Simulation summary

HSE06 gives LiAg3Br4 in C2/m a calculated bandgap energy of 2.58 eV.